1. 2-atom Pt cluster on β-Si3N4(10-10) with 4.5 NH2 and 4.5 NH per nm², energetically preferred 3D or upright adsorption geometry: r2SCAN+rVV10 (remark: may include a change of the surface itself; an atom lies within the surface) shortest Pt-Pt distance within the cluster 2.34 Å, shortest distance to a surface N atom 2.13 Å, net Bader charge on the cluster -0.39 e, net Hirshfeld spin moment on the cluster 0.0 μB, adhesion energy against the free cluster frozen in this shape (positive if bound) 2.78 eV
2. first reaction intermediate in the H3O⁺-assisted hydrolytic scission of the Si–O linkage of Si(OH)F2–OSiH3 (modelling SiO2) in water, 2 further explicit waters, etchant at 1 mol/L, associative path; at this point: adduct: B3LYP-D4/C-PCM Si-O distance (bond to the leaving group) 1.629 Å
3. transition state of the gas-phase abstraction WH2Cp2 + Br → WHCp2 + HBr, on the doublet surface: ωB97X-D3(BJ) W-H distance (breaking bond) 1.86 Å, W-H Mayer bond order (breaking bond) 0.49, Br-H distance (forming bond) 1.87 Å, Br-H Mayer bond order (forming bond) 0.38
4. (101) surface of α-cristobalite SiO2 with 4.9 Q³ silanols per nm², reaction O-H* + Si(OEt)4 + MeNH2 → O-Si(OEt)3* + EtOH + MeNH2 (first ligand exchange), lateral cell size 1.63 nm²: rev-vdW-DF2//r2SCAN+rVV10 (remark: not checked against measurements) co-adsorption energy of both molecules before reaction (negative if bound) -2.02 eV, reaction energy (from the separated reactants to the separated products) -0.68 eV, reaction energy (from the separated reactants to the separated products, at the best site found) -1.00 eV, reaction energy (from the separated reactants to the adsorbed products, before desorption) -2.33 eV, desorption energy of both gaseous products 1.65 eV
5. SiO2/4H-SiC(11-20) interface, Si atom (bonded to 3 O at 1.61 to 1.72 Å and 1 C at 1.79 Å; 3.0 Å from the defect's centre; 0.4 Å into the amorphous SiO2 from the interface) at Si on C's site (charge +2; 2.6 Å into the 4H-SiC from the interface) in a stack: PBEsol ΔSCF on HSE06 geometries (remark: atoms' shifts narrowly missed their lab check; one small model of the interface; includes a wider rearrangement of the stack; atoms move off their sites; the frozen core made Si's shifts 12% too large in test molecules; includes this model's interface dipole; not converged with the cell's size) core-level Si 2p binding-energy shift (relative to the mean line inside the 4H-SiC without the defect) 3.08 eV, initial-state part of the Si 2p shift (relative to the mean line inside the 4H-SiC without the defect) 2.56 eV
6. Ti-N bond cleavage of TiF3-NH2 by aqueous HO2⁻ with retention of its O-O bond, as a cluster model of the oxidised surface of a nitride of Ti, plus 3 explicit H2O, etchant conc. 1 M, route beginning with attachment of the incoming group to the metal: r2SCAN-D4/SMD//B3LYP-D4 (remark: this method missed its lab check; the change with temperature is unreliable; the metal has fewer neighbors than in many solids, so may react far more easily than its film; the metal may hold too few waters; ωB97M-V's barriers on metals are below measured ones) log10 of the Eyring rate per bond in s⁻¹ (80 °C, 1 mol/L of etchant) 8.2
7. bixbyite In2O3 (Ia-3), Se on O's site, net spin 1 μB at charge +1 and 0 μB at charge 0: HSE06 hybrid DFT (remark: one charge is never the lowest (negative U); such energies were too low in their lab check) vertical photoionization energy (electron release from charge 0) 2.13 eV
8. amorphous In-Ga-Zn oxide (In:Ga:Zn = 10:1:1), In atom (bonded to 5 O; 2.88 Å from the defect) at an O vacancy (charge +2; the missing O was bonded to 2 In and 1 Zn; nearest metals Zn at 2.2 Å, In at 2.3 Å, In at 2.9 Å, Ga at 3.0 Å and In at 3.6 Å): LAK on r2SCAN geometries (remark: such values missed their lab check, which had only other elements; a learned potential made the glass) quadrupole coupling C_Q of ¹¹⁵In 372 MHz
9. a-GaZnO (Ga:Zn = 1:1), hydroxyl's O at an O vacancy holding two H (charge +2): HSE06 ΔSCF on r2SCAN geometries (remark: a learned potential made the glass; without the cell's charged background, about 0.2 eV higher per unit of positive charge; some sites include a lasting rearrangement of the glass) core-level O 1s binding-energy shift (relative to its element's mean in the defect-free film, mean over 8 sites) 1.57 eV, core-level O 1s binding-energy shift (relative to its element's mean in the defect-free film, lowest of 8 sites) 1.24 eV, core-level O 1s binding-energy shift (relative to its element's mean in the defect-free film, highest of 8 sites) 1.98 eV, core-level O 1s binding-energy shift (relative to its element's mean in the defect-free film, mean over the 3 sites where it's bonded to 2 Ga) 1.81 eV, core-level O 1s binding-energy shift (relative to its element's mean in the defect-free film, mean over the 3 sites where it's bonded to 3 Zn) 1.44 eV
10. gaseous Ir(MeCp)2, name: bis(methylcyclopentadienyl)iridium: G0W0@ωB97X-D3(BJ)//ωB97X-D3(BJ) (remark: not checked against measurements) binding energy of occupied level 1 (counted from the highest, with levels of like energy grouped) 4.2 eV, binding energy of occupied level 2 (counted from the highest, with levels of like energy grouped) 7.4 eV, binding energy of occupied level 3 (counted from the highest, with levels of like energy grouped) 7.7 eV, binding energy of occupied level 4 (counted from the highest, with levels of like energy grouped) 7.7 eV, binding energy of occupied level 5 (counted from the highest, with levels of like energy grouped) 7.9 eV, binding energy of occupied level 6 (counted from the highest, with levels of like energy grouped) 8.0 eV
11. a-GaZnO (Ga:Zn = 5:1), O atom (bonded to 3 Ga; 3.50 Å from the defect) at interstitial H (charge -1; as a hydroxyl; nearest metals Ga at 2.4 Å, Ga at 2.5 Å, Ga at 2.9 Å, Ga at 3.0 Å and Ga at 3.2 Å): r2SCAN meta-GGA (remark: not checked against measurements; a learned potential made the glass; metals trap two of the electrons; includes a lasting rearrangement of the glass; without the cell's charged background, about 0.2 eV higher per unit of positive charge; with the core hole its sign may differ) initial-state O 1s binding-energy shift (relative to its element's mean in the defect-free film) 0.67 eV, initial-state O 1s binding-energy shift (relative to the same atom without the defect) 0.08 eV
12. otherwise uncovered (11-20) surface of GaN, reaction N2H4(g) + C2H5* → N2H3* + C2H6(g) (exchange with a surface group; the molecule's H atom bonds to the surface group's C atom, and the rest of the molecule stays on the surface) at a surface Ga atom, neighbouring N site occupied by H, cell area 1.14 nm²: transition-state theory on ωB97M-V//r2SCAN+rVV10 (remark: not checked against measurements) log10 of the rate constant of crossing the barrier in s⁻¹ (from the adsorbed state, 700 °C) 4.0, log10 of the rate constant of crossing the barrier in s⁻¹ (from the adsorbed state, 900 °C) 5.6, log10 of the rate constant of crossing the barrier in s⁻¹ (from the adsorbed state, 1100 °C) 6.7
13. bare (111)-oriented rhodium surface, ordered monolayer of the phosphonic acid C6H7O3P (R-PO(OH)2 → RPO3* + H2, R = phenyl), packing density 3.22 molecules/nm², 1 per supercell: rev-vdW-DF2 (remark: this kind of calculation missed its lab check; such changes were mostly too negative) change in work function on coating -1.14 eV
14. clean AlN(10-10) surface, etch step *Al + *NH2 + HCl(g) → *Al-Cl + NH3(g) (HCl turning NH2 into NH3; once the site has reacted with 2 HCl), 0.93 nm² slab model: r2SCAN+rVV10 highest occupied level of the slab (before the step, relative to vacuum) -6.79 eV, lowest unoccupied level of the slab (before the step, relative to vacuum) -3.58 eV, highest occupied level of the slab (after the step, with any gaseous product gone, relative to vacuum) -7.20 eV, lowest unoccupied level of the slab (after the step, with any gaseous product gone, relative to vacuum) -4.00 eV
15. hydroxylated (001) face of monoclinic-phase ZrO2 bearing 7.5 bridging OH groups per square nanometer, surface O atom (bonded to H and 2 Zr, and to Al of the adsorbate; level with the adsorbate-free surface's top heavy atom) beside the adsorbed product of the step O-H* + AlMe2(OiPr) → O-AlMe(OiPr)* + CH4, at a coverage of 0.93/nm²: r2SCAN+rVV10 (remark: the product may have lower forms) bond length O-H 0.96 Å, shortest bond length O-Zr 2.18 Å, longest bond length O-Zr 2.30 Å, bond length O-Al (to the adsorbate) 2.10 Å
16. alpha-Al2O3 (R-3c), Ca on Al's site next to interstitial H, in its lowest form at each charge: r2SCAN meta-GGA (remark: not checked against measurements) lowest principal value of the elastic dipole (positive if it expands the crystal) (charge 0) 19.6 eV, middle principal value of the elastic dipole (positive if it expands the crystal) (charge 0) 24.0 eV, highest principal value of the elastic dipole (positive if it expands the crystal) (charge 0) 27.5 eV